rVV10 gives PtSnHf2Se8 (space group P3m1, no. 156) a V/N of 25.2 A^3/atom.

HSE predicts that PdNiPt2Si2 (space group P-4m2, no. 115) has a computed bandgap energy of 0.00 eV.

DFT-LDA predicts that WMo3Ta2 (space group Cmmm, no. 65) has an electronic density of states near the Fermi level (within about 0.4 eV) of 0.532 states/eV per atom.

PET-OMat-S (machine-learned potential) predicts that Y2TeSeH2 (space group P-6m2, no. 187) has a K0 of 76 GPa.

HISS gives Zn3Cd4S5Te2 (space group R3m, no. 160) a computed minimum direct band gap of 0.847 eV and a hole conductivity effective mass (directional harmonic mean) of 0.349 m0.

MS-PBEl predicts that HgLi2GeS2Se2 (space group C2, no. 5) has an E_form of -0.71 eV/atom.

r2SCAN+rVV10 gives Hg2SiGeTe2 (space group Pm) an electronic density of states near the Fermi level (within about 0.4 eV) of 0.285 states/eV per atom, a maximum zone-centre vibrational frequency of the computational cell of 238.5 cm⁻¹ and an alloy formation enthalpy from the P3m1 parent compounds HgGeTe and HgSiTe of 0.321 meV atom⁻¹.

GGA-PBEsol gives Ni2W3Ta (space group Fmm2, no. 42) an electronic density of states near the Fermi level (within about 0.2 eV) of 0.838 states/eV per atom.